Calculated properties

crystal	symmetry	system	theory	static permittivity, as AMSET was given it	polar phonon's effective energy [meV]
ilmenite-type lithium metaarsenate	-	temperature: 300, carriers: electrons, doping: 19	phonons at Γ and the response to a field (r2SCAN+rVV10)	9.9	80
AgCd<sub>2</sub>AlS<sub>4</sub>	I-42m, tetragonal	-	phonons at Γ and the response to a field (r2SCAN)	8.5	34
tripotassium arsenide	P6<sub>3</sub>/mmc, hexagonal	-	phonons at Γ and the response to a field (r2SCAN+rVV10)	11.8	15
cubic ruthenium diselenide	-	-	phonons at Γ and the response to a field (r2SCAN)	20.8	35
ordered BeTe<sub>0.75</sub>Se<sub>0.25</sub>	I-42m, tetragonal	temperature: 900, bands: hse06, carriers: electrons, doping: 19	phonons at Γ and the response to a field (r2SCAN+rVV10)	8.1	63
ordered Cd<sub>0.25</sub>Zn<sub>0.75</sub>S	I-42m, tetragonal	temperature: 900, bands: hse06, carriers: holes, doping: 19	phonons at Γ and the response to a field (r2SCAN+rVV10)	8.6	41
BaLaCuTe3	Pnma	-	phonons at Γ and the response to a field (r2SCAN)	14.8	17
Ag<sub>2</sub>CdGeTe<sub>4</sub>	I-4, tetragonal	-	phonons at Γ and the response to a field (r2SCAN)	14.2	16